Calculated properties

Calculations on Ti3Pt in Pm-3n with PBE yield a N(E) within ~0.2 eV of E_F of 1.248 states/eV per atom.
With PBEsol, we obtain for CoAgAl₂ in P4/mmm a N(E) within ~0.2 eV of E_F of 0.350 states/eV per atom, a spin polarisation in the vicinity of the Fermi level of 4.14 %, a Hill shear modulus of 64.16 GPa, a polycrystalline Young's modulus (Hill) of 166.7 GPa, an elastic constant C11 of 243.2 GPa and an elastic constant C12 of 79.65 GPa.
Calculations on Ca₃Hg₂ in P4/mbm with r2SCAN (remark: doubtful) yield a N(E) within ~0.2 eV of E_F of 0.802 states/eV per atom.
Calculations on MoWN2 in P-3m1 (-3.6% uniaxial strain along [0001]) with r2SCAN yield a N(E) within ~0.2 eV of E_F of 0.414 states/eV per atom and an average v_F of 7.442 10⁵ m/s.
Calculations on cubic Laves phase ScAl₂ with AM05 yield a N(E) within ~0.2 eV of E_F of 0.632 states/eV per atom.
With PW91, we obtain for NiCuSe₂S₂ in P2/m a N(E) within ~0.2 eV of E_F of 0.548 states/eV per atom.
With PBE, we obtain for MgIn₃ in Pm3̄m a N(E) within ~0.2 eV of E_F of 0.426 states/eV per atom, an average v_F of 12.23 10⁵ m/s, a Hill shear modulus of 6.41 GPa, a polycrystalline Young's modulus (Hill) of 18.13 GPa, an elastic constant C11 of 41.60 GPa and an elastic constant C12 of 32.85 GPa.
Calculations on Cd₂SSe in R3̄m with revPBE (remark: doubtful) yield a N(E) within ~0.2 eV of E_F of 0.096 states/eV per atom.
With LDA, we obtain for CrNbSe4 in P-6m2 (remark: doubtful) a N(E) within ~0.2 eV of E_F of 0.499 states/eV per atom.
With vdW-DF-C09, we obtain for Fe₂Co₂N in P4/mmm a N(E) within ~0.2 eV of E_F of 0.931 states/eV per atom, a spin polarisation in the vicinity of the Fermi level of -41.43 % and a highest spin magnetic moment among all atomic sites of 2.311 Bohr magnetons.
Calculations on Ta₂CN in P3m1 (-1% equibiaxial strain in (0001)) with r²SCAN+D3(BJ)-ATM yield a N(E) within ~0.2 eV of E_F of 0.526 states/eV per atom, an average v_F of 3.721 10⁵ m/s, an E(ε) − E(0) of 2.600 meV/atom and an average in-plane stress (σ_xx + σ_yy)/2 (tensile > 0) of -3.090 GPa.
With rVV10, we obtain for PtNi3Ge2Si2 in P4mm (-1% biaxial strain in the (001) plane) a N(E) within ~0.2 eV of E_F of 0.324 states/eV per atom.
Calculations on Ti₃NiSi₄ in Pm (-4.5% equibiaxial strain in (100)) with PBEsol yield a N(E) within ~0.2 eV of E_F of 0.451 states/eV per atom, an E(ε) − E(0) of 52.89 meV/atom and an average in-plane stress (σ_xx + σ_yy)/2 (tensile > 0) of -13.87 GPa.
With r2SCAN, we obtain for Re₃N in P6̄m2 (remark: doubtful: the k-mesh, or the interpolation on it, may be too coarse) a N(E) within ~0.2 eV of E_F of 0.424 states/eV per atom and an average v_F of 6.237 10⁵ m/s.
With vdW-DF-cx, we obtain for PtNiSi₂ in Pmc2₁ a N(E) within ~0.2 eV of E_F of 0.255 states/eV per atom.
With r²SCAN+rVV10, we obtain for WMoSi₄ in P4/mmm a N(E) within ~0.2 eV of E_F of 0.069 states/eV per atom.